Simulation summary

ωB97X-D3(BJ) predicts that gaseous TaF5(PH3) (name: pentafluoro(phosphine)tantalum) has a net atomic charge of tantalum in the Hirshfeld scheme of 0.84 e, a least positive fluorine partial atomic charge (Hirshfeld) of -0.24 e, a most positive Hirshfeld charge on a single F atom of -0.20 e and a Hirshfeld partial charge on the phosphine ligand of 0.31 e.

ωB97X-D3(BJ) gives gaseous TaCl2(OEt)⁺ (doublet, cation of: dichloro(ethoxo)tantalum) a net atomic charge of tantalum in the Hirshfeld scheme of 0.88 e, a Hirshfeld partial charge on each chlorine atom of 0.00 e, a partial charge of the coordinated ethoxy group in the Hirshfeld scheme of 0.13 e, a Ta Hirshfeld spin population of 0.98, a Hirshfeld spin population ρ$_{spin}$ of each Cl of 0.01 and a Hirshfeld spin population ρ$_s$(OEt) of 0.00.